Calculated properties

Ga (R-3m), at 2 GPa by r²SCAN -> lattice parameter a 6.917 angstrom, volumetric mass density 5.531 g/cc, average distance from each atom to its closest neighbor 2.490 angstrom, shortest Ga–neighbor distance in the first coordination shell 2.382 angstrom, longest Ga bond length in the first coordination shell 2.655 angstrom, volumetric strain -3.403 %; vs measured: Ga (complex, Cmce) at ambient pressure: density = 5.91 g/cm³ (298 K)